First-principles data

FeRhO2(SO4) (P1)
functional: r²SCAN+U+rVV10
net moment: 0.00 μB per atom

Pb₂S (P4/nmm, #129)
functional: r²SCAN+rVV10
net moment: 0.00 μB per atom

Cu5MnO4 (C2/m)
functional: r²SCAN+U
net moment: 0.00 μB per atom

Fe₂Au₅As₃ (P1, #1)
functional: r²SCAN+rVV10
net moment: 0.01 μB per atom

Cu₄O (Imma, #74)
functional: r2SCAN meta-GGA
remark: the magnetic order is undecided
net moment: 0.01 μB per atom

SrNiPd₄ (P6̄m2, #187)
functional: r2SCAN meta-GGA
remark: the magnetic order is undecided
net moment: 0.00 μB per atom

Nb3C2Sb (P63/mmc)
functional: r2SCAN meta-GGA
net moment: 0.00 μB per atom

FeCoRhSbAs₄ (Cmc2₁, #36)
functional: r²SCAN+rVV10
net moment: 0.00 μB per atom